Computed values

At the DFT-PBE level, tetragonal ordered Ga0.4Al0.6As (space group #119) (under 6 GPa pressure) (remark: doubtful) shows a CBM effective mass of 0.34 m_e.
At the DFT-PBEsol level, monoclinic ordered Mg0.375Cd0.125Hg0.5O (space group #6) (remark: doubtful: the gap is so narrow that the bands may be inverted) shows a CBM effective mass of 1.14 m_e.